DFT results

ZrSeS2, freestanding sheet
functional: r2SCAN
remark: doubtful
CBM depth below vacuum: 4.74 eV

ordered Ge0.5Si0.5O2 in Pmn2_1
functional: PBEsol
average electron effective mass: 0.37 m₀